Computed values

Within DFT-r2SCAN, HgSb3 (I4/mmm) (remark: doubtful) is found to have a density of states within about 0.2 eV of the Fermi energy of 0.512 states/eV per atom.
Ca₂ZrTiO₆ (P4/mmm) was studied in DFT-PBE (remark: doubtful), where its orientationally averaged effective hole mass (harmonic average) equals 1.455 m_0.
Within DFT (LDA), InGaPI (P4mm) is found to have an E_form of -0.05 eV/atom.
Mo₃Co₃B (Fd-3m) was studied in DFT-PBE, where its E_form equals -0.03 eV/atom.
Within vdW-DF2, Ba₂LaCu₃O₇ (Pmmm) (under 10 GPa pressure) is found to have a density of states within about 0.4 eV of the Fermi energy of 0.308 states/eV per atom.
TiS₂ (P-3m1) ((0001) in-plane biaxial strain of +1.2%) was studied in PBE+D3(BJ), where its lattice parameter a equals 3.396 Å, its cell parameter along the c axis equals 5.487 Å, its theoretical density equals 3.393 g/cm3, its average distance from each atom to its closest neighbor equals 2.417 Å, its shortest S–neighbor distance in the first coordination shell equals 2.417 Å and its longest S–neighbour distance in the first coordination sphere equals 2.417 Å. Measurements on unstrained TiS2 (CdI2 type, P-3m1) find a = 3.41 Å. Measurements on unstrained TiS2 (hexagonal, P-3m1) find a density of 3.22 g/cm³.
Within DFT-PBEsol, half-Heusler YNiBi (F-43m) ((001) in-plane biaxial strain of +3%) is found to have an average volume per atom of 22.8 Å^3/atom.
Within DFT-PBE, ZrSn₂GeSi₂N₈ (Pm) (under uniaxial strain of -3% in the [001] direction) (remark: doubtful) is found to have an orientationally averaged effective hole mass (harmonic average) of 1.851 m_0.